At the r2SCAN level, PtZn on a gallium nitride (000-1) substrate shows an interface energy of 1.23 J/m2. At the HSE06 with r2SCAN's spin-orbit shift level, monolayer copper tungsten sulfide stacked on monolayer molybdenum ditelluride shows a calculated bandgap of MoTe$_2$ of 1.367 eV and a calculated bandgap of Cu$_2$WS$_4$ of 2.485 eV. At the r2SCAN+rVV10 with HSE06 band edges level, C2/m Ni3Sn4(001) on P21/c SrNb2O6(011) (remark: this method failed a lab check: a barrier's change between two metals on one substrate) shows a Schottky barrier to the conduction band of 1.34 eV and a Schottky barrier to the valence band of 3.17 eV. According to r2SCAN+rVV10, Fm-3m LaMg$_3$(110) on a F-43m aluminum phosphide (110) substrate has a shortest film–substrate distance of 2.68 Å and an interfacial dipole of -0.97 eV. According to r2SCAN+rVV10 with HSE06 band edges, the Pnma scandium aluminate (001)/F-43m copper(I) iodide (110) heterojunction has a valence band lineup (ScAlO$_3$ measured from CuI) of -2.37 eV and a conduction band lineup (ScAlO$_3$ measured from CuI) of 1.61 eV. According to HSE06, B in place of Si at the interface of SiO2 on Si(001), abrupt model (1.69×10¹⁴ per cm²) (remark: includes band bending; an idealized interface; this method failed its lab check) has a ΔV$_{dopant}$ (electron energy, SiO$_2$ − Si) of 0.40 eV. According to r2SCAN, rhodium germanide on an AlGaN$_2$(000-1) substrate has an interface energy of 1.93 J/m2. According to r2SCAN, Si(001)/NiSi(212) heterointerface with P atoms occupying Si sites (2D concentration of 1.69×10¹⁴ atoms per cm²) (remark: a nearly equal site gives another shift; an idealized interface; this method failed its lab check) has a Schottky barrier height for electrons of 0.43 eV and a p-type Schottky barrier height of 0.35 eV. According to r2SCAN with HSE06 band edges, NiSi on AlSb(001) (remark: this method failed a lab check: a barrier's change between two contacts on one III–V crystal; this method failed a lab check: a barrier's change between two nitrides or other such compounds on Si or Ge) has a Schottky barrier to the conduction band of 0.83 eV and a Schottky barrier to the valence band of 0.74 eV. According to r2SCAN+rVV10 with HSE06 band edges, the P2$_1$ HZO(10-2) [ferroelectric hafnia (210)]/C2/c niobium pentoxide (100) heterojunction has a valence band lineup (HfZrO$_4$ measured from Nb$_2$O$_5$) of 0.68 eV and a conduction band lineup (HfZrO$_4$ measured from Nb$_2$O$_5$) of 2.29 eV. At the HSE06 + spin-orbit coupling level, In0.9375Al0.0625As0.1875P0.8125/In0.8125Al0.1875P on InP(001) shows a conduction band lineup (In$_{0.8125}$Al$_{0.1875}$P measured from In$_{0.9375}$Al$_{0.0625}$As$_{0.1875}$P$_{0.8125}$) of 0.260 eV, a valence band lineup (In$_{0.9375}$Al$_{0.0625}$As$_{0.1875}$P$_{0.8125}$ measured from In$_{0.8125}$Al$_{0.1875}$P) of 0.110 eV, a calculated bandgap of In$_{0.9375}$Al$_{0.0625}$As$_{0.1875}$P$_{0.8125}$ of 1.306 eV and a calculated bandgap of In$_{0.8125}$Al$_{0.1875}$P of 1.676 eV. At the r2SCAN+rVV10 level, P4/mmm MnGa(001) on P-4m2 Si3Ge(110) [diamond structure (100)] shows a shortest film–substrate distance of 2.40 Å.